First-principles data

LaZnGe in P6/mmm by mBEEF (remark: doubtful: it includes the strain energy of another functional's geometry) -> enthalpy of formation -0.55 eV atom⁻¹
monoclinic bismuth orthotantalate (BiTaO4) in P2/c, #13 by DFT (PBEsol) -> max. Γ phonon freq. (computed cell) 749.2 cm^-1